DFT results

At the PBEsol on HSE06 geometries level, the point defect Pb_Hf in monoclinic HfO2 (space group No. 14) (charge -1, spin 1/2, about C1 symmetry, nucleus: O with 3 Hf at 2.12 to 2.19 Å and 1 Pb at 2.30 Å, 2.3 Å from the atom with the most spin) (remark: this charge is never the stable one) shows an a_iso(¹⁷O) of -59.1 MHz, an A_dip(¹⁷O) (A∥ = A_iso + 2A_dip) of -15.3 MHz, a C_Q(¹⁷O) of -1.08 MHz and a local spin population from Voronoi analysis of 0.104 electrons.